First-principles data

| crystal | case | method | length of the new In-S bond in the product [Å] |
|---|---|---|---|
| bixbyite-structure In2O3(111) surface hydroxylated with 3.4 bridge-bonded OH per nm² | reaction OH* + EtSH → SEt* + H2O (surface group's replacement), lateral cell area of 1.78 nm² | r2SCAN+rVV10 | 2.69 |